{"formula": "I-adsorbed Al(110) (θ = 6.7 I/nm², initially adsorbate-free surface)", "case": "0.90 nm² surface cell", "xc": "RPBE//r2SCAN+rVV10", "remark": "r2SCAN+rVV10 missed its lab check on level shifts", "work-function difference, modified minus unmodified surface [eV]": 0.49}